Calculated properties

PBEsol on r2SCAN+rVV10 geometries predicts that an O vacancy at the 180° domain wall on (100) in polar orthorhombic (Pca2₁) Hf0.5Zr0.5O2 (with the tetragonal pattern reversed and the polar layers in register, cations ordered in planes that alternate along c, charge +2, defect at (0.25, 0.25, 0.25) of the non-polar parent's cell, 4-fold O site, one defect per 51 Å² of wall, wall moving with oxygen crossing the cation plane) (remark: not checked against measurements) has a clean-wall barrier for an equal wall area of 0.116 eV.
HSE06-D3(BJ)//r2SCAN+rVV10 with a ωB97M-V cluster correction gives the etch step (*O)3Si(CF3) + HF(g) + H2O(g) → (*O)2SiF(CF3) + *OH + H2O(g) (HF breaking the Si-O back bond, with H2O as the proton's relay) on α-cristobalite SiO2(101) slab terminated by 4.9 single Si–OH groups per nm² of surface (1.63 nm² surface cell) (remark: r2SCAN+rVV10 missed its lab check on barriers; a better way to the gas may need less; a lower path may exist; the saddle may be that of another motion) an effective barrier (largest energy rise from an earlier to a later state along the pathway, including desorption) of 2.21 eV.
r2SCAN + Boltzmann transport predicts that CaPd5 [P6/mmm, no. 191] (remark: this method missed its lab check) has an electrical resistivity due to phonon scattering at 295 K, current along a of 21.8 μΩ-cm, a phonon-limited electrical resistivity along c at 295 K of 16.2 μΩ-cm and an orientationally averaged phonon-limited resistivity at 295 K of 19.6 μΩ-cm.
rev-vdW-DF2 gives the band of the skeletal bend at N bonded to two C, Hf and Si (mixed with the skeletal bend at Si bonded to two C, N and O; one mode per cell) at the reacting site after the step O-H* + SiMe2(NMe2)2 → O-SiMe2(NMe2)* + HNMe2 on hydroxylated monoclinic HfO2(-111) slab carrying 2.3 bridging and 2.3 terminal OH groups per square nanometer (cell area 1.3 nm²) (remark: not checked against measurements; the product may have lower forms) an IR intensity per cell with the field normal to the surface of 0.4 km/mol.
r2SCAN ΔSCF on r2SCAN+rVV10 geometries predicts that a Cl atom (in ClMoO2; bonded to Mo) of the adsorbed product of the step N-H* + MoO2Cl2 → N-MoO2Cl* + HCl on Si(100)-(2×1), with one NH2 and one H on each dimer, and every NH2 on the same side of the row (coverage 0.85 per nm²) (remark: not checked against measurements; the product may have lower forms) has a Cl 2p3/2 binding-energy shift excluding final-state relaxation, relative to Cl bound to Mo in gaseous MoO2Cl2 of -1.37 eV.
B2GP-PLYP-D3(BJ)//ωB97X-D3(BJ) gives the gas-phase dissociative ionization e⁻ + HfF4(NCMe) → HfF3(NCMe)⁺ + F + 2 e⁻ (NCMe: acetonitrile) (remark: not checked against measurements) a thermochemical threshold Eth(0 K) of 12.39 eV.
rev-vdW-DF2//PBE0-D3(BJ) gives the gas-phase reaction AlH2(CH3CH(CH3)O) → AlH2(CH3) + CH3CHO (remark: the same calculation in ωB97M-V missed its lab check on main-group barriers; the saddle lies below the separated products) an enthalpy of activation at 298 K for a single step of 140.5 kJ/mol.
PBEsol ΔSCF on r2SCAN geometries predicts that an oxygen-on-nitrogen substitution neighboring an oxygen-on-nitrogen substitution in beta-silicon nitride (charge 0, on the N site with 3 Si at 1.73 to 1.74 Å, atom: O with 2 Si at 1.63 to 1.66 Å, part of the defect) (remark: such values missed their lab check) has an O 1s XPS chemical shift vs. O on the N site (q = +1) of -1.97 eV.
DFT (PBEsol) gives interstitial Si in C [Fd-3m] (in the lowest form on its migration path) (remark: the same calculation in r2SCAN missed its lab check) a relaxation volume ΔV_rel of the 0 charge state of 19.0 Å³.
ωB97M-V/SMD//B3LYP-D4 gives the first transition state in the aqueous cleavage of the Si-O bond of Si(OH)3-OB(OH)2 (a cluster model of borosilicate glass) by water (3 further explicit waters, in pure water, associative path; at this point: Si-O forms) a Si–O(leaving group) Wiberg bond index of 0.61, an IAO atomic charge at the Si centre of 1.91 e, an IAO partial charge of the leaving oxygen atom of -0.89 e and a Si-O Wiberg bond order (forming bond) of 0.23.
r2SCAN+rVV10 predicts that perovskite-type SrSnO3 (0% biaxial strain in the (110) film plane, Pnma symmetry, axes of the pseudocubic cell with a ≤ b) (remark: not checked against measurements; functionals give different space groups) has an a of 4.035 Å, a unit-cell dimension b of 4.040 Å, a c-axis lattice constant of 4.037 Å, a V_cell/Z of 65.81 Å³ and an average bond angle at anions shared by neighboring octahedra of 158.0 degrees.
a collision-limit estimate on r2SCAN-D4//PBE0-D3(BJ) predicts that the gas-phase reaction CuCl → Cu + Cl (remark: not checked against measurements) has a log10 of an upper bound on the high-pressure rate constant in s⁻¹ at 200 °C of -26.3, a log10 of an upper bound on the high-pressure rate constant in s⁻¹ at 300 °C of -19.1 and a log10 of an upper bound on the high-pressure rate constant in s⁻¹ at 400 °C of -14.1.
transition-state theory on r2SCAN+rVV10 predicts that the reaction [C4H12NSi]* + MoCp2H2 → H* + [C4H12NSi]MoH(C5H5)2* (MoCp2H2 = bis(cyclopentadienyl)dihydridomolybdenum) at a full inhibitor layer of bis(dimethylamino)dimethylsilane (bound by SiMe2(NMe2)2 → SiC4H12N* + C2H6N*; 1.3 per nm²) on W (110), bare (1.48 nm² periodic slab, gas held at 10 Pa) (remark: not checked against measurements; from a constrained structure, not a true saddle; with estimated vibrations) has a log10 A (s⁻¹), reaction from the adsorbed state, 250 °C of 12.0 and a log10 of the forward rate constant from the adsorbed state (s⁻¹) at 250 °C of -10.6.
r2SCAN-D4//ωB97X-D3(BJ) gives electron-impact ion-pair formation from gas-phase NO3 giving NO2⁺ and O⁻ (parent molecule: the neutral radical of the nitrato ligand) (remark: not checked against measurements) a thermochemical threshold Eth(0 K) of 10.63 eV.
ωB97M-V//ωB97X-D3(BJ) predicts that the breakup of the free negative ion GaI3⁻ into GaI2⁻ and I fragments (remark: not checked against measurements) has a dissociation energy at 0 K of 1.65 eV.
harmonic transition-state theory on r2SCAN+rVV10//rev-vdW-DF2 gives CHCHCHCHCHCC* dissociation to CCHCHCHCHCC* + H* at the (110) surface of molybdenum (remark: the same calculation in rev-vdW-DF2 missed its lab check on barriers) a log10 of the forward rate coefficient in s⁻¹ at 200 °C of 8.0, a log10 of the forward rate coefficient in s⁻¹ at 300 °C of 8.9, a log10 of the forward rate coefficient in s⁻¹ at 400 °C of 9.5 and a log10 of the reverse rate constant in s⁻¹ at 300 °C, per site at unit coverages of 4.8.
HSE06 hybrid DFT gives polar orthorhombic (Pca21) Hf0.5Zr0.5O2 with Er on 18.8% of the cation sites and compensating vacancies on 4.69% of the O sites (stress-free, one quasi-random Hf13Zr13Er6O61 cell, single domain, axis 1 the long one and 3 along the polarization as counted from fluorite) (remark: not checked against measurements; the polar phase is strongly distorted; a more distorted form of the stress-free polar phase is lower; functionals disagree widely) a piezoelectric charge constant d33 of -0.8 pm/V and a d33,f (clamped film, along c) of -1.32 pm/V.
scalar-relativistic MP2 predicts that an isolated system of one neutral boron atom and one neutral bismuth atom (lowest electronic state obtained, classical binary collision, repulsive part of the potential only, energy in the centre-of-mass frame) (remark: not checked against measurements) has a diffusion cross-section Q⁽¹⁾ at E = 100 eV of 2.93 Å², a diffusion cross-section Q⁽¹⁾ at E = 300 eV of 1.68 Å² and a diffusion cross-section Q⁽¹⁾ at E = 1000 eV of 0.814 Å².
HSE06 on r2SCAN geometries gives Sc on Al's site at the prismatic stacking fault on (11-20) in aluminum nitride [P6_3mc, no. 186] (R = 1/2[1-101], q = 0) (remark: not checked against measurements) a segregation energy at the site closest to the fault plane (negative = bound) of -0.248 eV.
optB88-vdW//rev-vdW-DF2 gives the reaction Mo((CH3)3CN)2(HN(CH3)2)(N(CH3)2)N* → Mo((CH3)3CN)2(N(CH3)2)N* + HN(CH3)2* on Mo/N-terminated β-Mo2N(001) (remark: the same calculation in rev-vdW-DF2 missed its lab check; only an estimate, as no saddle converged; the top lies below the separated reactants or products) a reaction barrier measured from the adsorbed reactant of -0.06 eV.
r2SCAN meta-GGA predicts that Pt on Ti's site at the I2 stacking fault on (0001) in titanium [P6_3/mmc, no. 194] (remark: this method probably overstates the magnetism) has a magnetic moment of Pt at the site nearest the fault plane of 0.00 μ_B.
CCSD(T)//ωB97X-D3(BJ) predicts that the gas-phase dissociative ionization e⁻ + TeCl(SH) → Te(SH) + Cl⁺ + 2 e⁻ (remark: not checked against measurements) has a thermochemical threshold Eth(0 K) of 15.46 eV.
rev-vdW-DF2 gives a single C_Al defect 1.1 Å beneath the Al-terminated Al3Ta(110) surface (C moves off-site on relaxation) a signed vertical distance of C above the clean slab's top atoms of -2.50 Å, a deviation of the carbon atom from the regular lattice position of 1.98 Å, a distance between C and the closest Al atom of 2.05 Å, a distance between C and the closest Ta atom of 2.06 Å, a Bader effective charge of C of -2.36 e and a largest shift in a host atom's position of 0.41 Å.
LAK on r2SCAN geometries predicts that an In atom (neighbours O at 2.10, 2.11, 2.16, 2.18 and 2.22 Å; nearest metal Ga at 3.14 Å; 2.83 Å from the defect) at interstitial H (charge 0; as H on metal; nearest metals Zn at 1.9 Å, Zn at 1.9 Å, In at 2.8 Å, In at 3.0 Å and Ga at 3.2 Å) in amorphous phase of In-Ga-Zn-O with 2:3:1 cation stoichiometry (remark: a learned potential made the glass; the isotropic part lacks core polarization; this form is never the stable one in HSE06) has a ¹¹⁵In isotropic hyperfine coupling constant of -30.0 MHz, a principal ¹¹⁵In hyperfine coupling constant of least magnitude of -28.9 MHz, an A_mid(¹¹⁵In) (hyperfine principal value of intermediate magnitude) of -30.5 MHz and a ¹¹⁵In A-tensor principal value (largest by absolute value) of -30.6 MHz.
a collision-limit estimate on CCSD(T)//PBE0-D3(BJ) predicts that the gas-phase reaction PtI3 → PtI2 + I (remark: not checked against measurements; spin-orbit coupling is treated only roughly; a large T1 diagnostic; the program warned about an electronic state) has a log10 of an upper bound on the high-pressure rate constant in s⁻¹ at 200 °C of -2.0, a log10 of an upper bound on the high-pressure rate constant in s⁻¹ at 300 °C of 0.9 and a log10 of an upper bound on the high-pressure rate constant in s⁻¹ at 400 °C of 3.0.
r2SCAN+rVV10//rev-vdW-DF2 gives the reaction Ru(dmbd)* → Ru(CH3C(CH)C(CH2)CH3)* + H* on Ru(10-15) (dmbd: 2,3-dimethylbutadiene) (remark: the same calculation in rev-vdW-DF2 missed its lab check) a reaction barrier measured from the adsorbed reactant of 0.70 eV.
ωB97M-V//ωB97X-D3(BJ) gives gaseous ZrCl2⁻ (anion of: zirconium dichloride) a ground state multiplicity M of 2.
ωB97M-V//ωB97X-D3(BJ) gives gaseous MeSO3H (name: methanesulfonic acid) a proportion of O 2p character in the vertically ionised molecular orbital of 93 % and an RMS radius of the orbital vacated by vertical ionization of 1.6 Å.
HSE06 on r2SCAN+rVV10 geometries predicts that wurtzite Al0.75Sc0.25N with Ga on 16.7% of the cation sites ((0001) film at -1% biaxial strain, one quasi-random Al28Sc12Ga8N48 cell, uniform polarization reversal through the layered hexagonal structure) has a calculated band gap (at the transition state) of 3.06 eV.
r2SCAN+rVV10//rev-vdW-DF2 predicts that the reaction AlH(iPr-amd)* → AlH* + iPr-amd* on Cu(111) (iPr-amd: N,N'-diisopropylacetamidinate) (remark: this method puts whole depositions too far uphill) has a reaction energy at infinite separation of the adsorbed species of 1.47 eV.
r2SCAN ΔSCF on r2SCAN+rVV10 geometries predicts that a surface O atom (bonded to Ga, and to Si of the adsorbate; accepting 2 H bonds from O; 0.5 Å below the adsorbate-free surface's top heavy atom) beside the adsorbed product of the step O-H* + SiMe3(NMe2) → O-SiMe3* + HNMe2 on (010)-oriented β-Ga2O3 with a hydroxylated surface (terminal OH: 5.8 × 10¹⁴ cm⁻², bridging OH: 5.8 × 10¹⁴ cm⁻²) (adsorbed at a surface density of 0.73 × 10¹⁴ per cm²) (remark: its lab check passed, but had no case like this; the product may have lower forms) has an O 1s BE (vs. E_vac of the adsorbate-free surface, one-point calibration to experiment) of 535.71 eV, an EB(O 1s) − EB(substrate O 1s) of -0.03 eV, a ΔBE_initial(O 1s) vs. substrate peak of -0.42 eV and an O 1s core-level shift from the substrate line (final-state part only) of 0.39 eV.
r2SCAN+rVV10 predicts that one H2O molecule in organosilicate glass (SiCOH) with one methyl group to three Si (modelled as Si30C10O55H30) (at one cell's bottleneck, in a ring of 13 Si and 13 O atoms, centred 1.35 Å from the nearest atom of the undisturbed glass, closest contact H to O 1.80 Å) (remark: not checked against measurements; the glass is a bond-switching model; one of the path's saddles is unconfirmed, so the barrier may be too low; a lower path may be missing) has an ETS − E_gas for permeation (TS: highest point of the easiest path through the glass, gas: free-gas reference state) of -0.03 eV, a diffusion energy barrier ΔE_diff (top of the easiest pathway through the glass, with the lowest-energy site as zero) of 0.48 eV and a ZPVE contribution to the permeation energy barrier of 0.09 eV.